PBEsol ΔSCF on r2SCAN+rVV10 geometries predicts that a surface Pt atom (bonded to 9 Pt, and to Hf of the adsorbate; 0.1 Å above the adsorbate-free surface's top heavy atom) beside intact adsorbed HfCl4 on bare (111)-oriented platinum surface (adsorbed at an areal density of 0.94/nm²) (remark: its lab check passed, but had no case like this) has a Pt 4f7/2 binding energy (referenced to the Fermi level, calibrated to one measured line) of 71.34 eV and a XPS chemical shift of Pt 4f7/2 from the substrate component of 0.27 eV.